Crystal, Symmetry, System, Method, Remark, Result
NaSrBO3, P2_1/c, "V_Sr×, 48-site supercell, all Δμ = 0 relative to the elemental phases", PBEsol, -, formation energy 8.2 eV
D019 MoCo3, P63/mmc, "Bi substituting for Co, 1 in 18", PBEsol, -, density of states within about 0.4 eV of the Fermi level 1.062 states/eV per atom; net spin moment of the cell 0.000 μB; largest spin moment on one atom 0.000 μB
ordered Zr0.5Ti0.5Te2, P2/m, "Zr_Ti×, 24 atoms per supercell", r2SCAN+D3(BJ), -, mean outward shift of the defect site's first shell of neighbours 0.093 Å; largest shift of a host atom 0.096 Å
MgSn4ZnO6, Cm, "freestanding sheet, 1L nanosheet", HISS, doubtful, ionization potential 5.9 eV
BaIrSbO6, P312, -, GAM, -, largest spin moment on one atom 1.107 μB
TiRh4Zn2Ge, P4/mmm, "Pb_Ge, substituted fraction x = 1/4", MACE-MPA-0 (machine-learned potential), -, substitution energy 1.8 eV
Ir4Cu3Pd, C222, -, PBEsol, -, density of states within about 0.4 eV of the Fermi level 0.924 states/eV per atom; shear modulus (Hill average) 106.1 GPa; Young's modulus (Hill average) 282.4 GPa; highest zone-centre vibration of the computed cell 246.4 cm⁻¹; energy of mixing from IrCu and IrPd in the I41/amd structure -10.28 meV/atom; Poisson's ratio (Hill average) 0.331
NbPt3Al2 (101), P4/mmm, 8.2-Å-thick slab, HSE06, doubtful: it includes the strain energy of another functional's geometry, surface energy 1.9 J/m2